Computed values

At the DFT-LDA level, tetragonal (P42/nmc) Hf0.5Zr0.5O2 with La on 6.25% of the cation sites and compensating vacancies on 1.56% of the O sites (clamped to the polar phase's (111) plane at -3% biaxial strain, in its own lowest orientation, one quasi-random Hf15Zr15La2O63 cell) (remark: the same calculation in r2SCAN+rVV10 missed its lab check; the tetragonal cell is distorted, and is tetragonal only on average) shows an energy relative to the polar orthorhombic Pca2_1 film of -52.4 meV per formula unit.

At the DFT-LDA level, antipolar orthorhombic (Pbca) Hf$_{0.5}$Zr$_{0.5}$O$_2$ doped with 6.25 cat.% Y, charge-compensated by oxygen vacancies on 1.56% of the O sites (lattice-matched to the polar phase's (001) plane under +2% biaxial strain, own minimum-energy orientation, cation disorder from a single Hf$_{15}$Zr$_{15}$Y$_2$O$_{63}$ SQS) (remark: not checked against measurements) shows an energy relative to the polar orthorhombic Pca2_1 film of -23.5 meV per formula unit.

According to HSE06 on r2SCAN+rVV10 geometries, antipolar orthorhombic (Pbca) Hf$_{0.5}$Zr$_{0.5}$O$_2$ doped with 3.12 cat.% Ca, charge-compensated by oxygen vacancies on 1.56% of the O sites (lattice-matched to the polar phase's (111) plane under 0% biaxial strain, own minimum-energy orientation, cation disorder from a single Zr$_{16}$Hf$_{15}$CaO$_{63}$ SQS) (remark: not checked against measurements) has an energy relative to the polar orthorhombic Pca2_1 film of -8.7 meV per formula unit.

At the r2SCAN+rVV10 level, Pca2₁ HfO$_2$ with 3.12% Ba on cation sites, compensated by vacancies on 1.56% of O sites (lattice-matched to the polar phase's (111) plane under +3% biaxial strain, own minimum-energy orientation, cation disorder from a single Hf$_{31}$BaO$_{63}$ SQS) (remark: not checked against measurements) shows an energy relative to the polar orthorhombic Pca2_1 film of 0.0 meV per formula unit.

At the DFT (r2SCAN) level, o-Hf$_{0.5}$Zr$_{0.5}$O$_2$ (Pca2₁, polar) (lattice-matched to the polar phase's (111) plane under 0% biaxial strain, own minimum-energy orientation, cation disorder from a single Hf$_{16}$Zr$_{16}$O$_{64}$ SQS) (remark: not checked against measurements) shows an energy relative to the polar orthorhombic Pca2_1 film of 0.0 meV per formula unit.

At the DFT-LDA level, antipolar orthorhombic (Pbca) ZrO$_2$ doped with 6.25 cat.% Sc, charge-compensated by oxygen vacancies on 1.56% of the O sites (lattice-matched to the polar phase's (111) plane under -3% biaxial strain, own minimum-energy orientation, cation disorder from a single Zr$_{30}$Sc$_2$O$_{63}$ SQS) (remark: not checked against measurements) shows an energy relative to the polar orthorhombic Pca2_1 film of -15.6 meV per formula unit.

At the r2SCAN+rVV10 level, o-ZrO$_2$ (Pca2₁, polar) (on a (111) polar-phase template at -3% epitaxial strain, each phase in its own minimum-energy orientation) (remark: not checked against measurements) shows an energy relative to the polar orthorhombic Pca2_1 film of -0.8 meV per formula unit.

At the r2SCAN+rVV10 level, Pca2₁ HfO$_2$ with 3.12% Mg on cation sites, compensated by vacancies on 1.56% of O sites (lattice-matched to the polar phase's (111) plane under +2% biaxial strain, own minimum-energy orientation, cation disorder from a single Hf$_{31}$MgO$_{63}$ SQS) (remark: not checked against measurements) shows an energy relative to the polar orthorhombic Pca2_1 film of 0.0 meV per formula unit.

According to DFT-LDA, o-HfO$_2$ (Pca2₁, polar) (on a (001) polar-phase template at -1% epitaxial strain, each phase in its own minimum-energy orientation) (remark: not checked against measurements) has an energy relative to the polar orthorhombic Pca2_1 film of 0.0 meV per formula unit.

According to DFT (PBEsol), polar orthorhombic ZrO$_2$ with Ti substituting for 6.25% of the cations (lattice-matched to the polar phase's (111) plane under +2% biaxial strain, own minimum-energy orientation, cation disorder from a single Zr$_{30}$Ti$_2$O$_{64}$ SQS) (remark: not checked against measurements) has an energy relative to the polar orthorhombic Pca2_1 film of 0.0 meV per formula unit.

At the DFT (r2SCAN) level, monoclinic (P21/c) ZrO2 with Ge on 6.25% of the cation sites (clamped to the polar phase's (001) plane at -2% biaxial strain, in its own lowest orientation, one quasi-random Zr30Ge2O64 cell) (remark: not checked against measurements) shows an energy relative to the polar orthorhombic Pca2_1 film of -39.9 meV per formula unit.

At the DFT (r2SCAN) level, Ba-doped tetragonal (P42/nmc) ZrO$_2$ with Ba on 3.12% of cation sites and compensating vacancies on 1.56% of O sites (lattice-matched to the polar phase's (111) plane under +3% biaxial strain, own minimum-energy orientation, cation disorder from a single Zr$_{31}$BaO$_{63}$ SQS) (remark: the same calculation in r2SCAN+rVV10 missed its lab check; the tetragonal cell is distorted, and is tetragonal only on average) shows an energy relative to the polar orthorhombic Pca2_1 film of -1.8 meV per formula unit.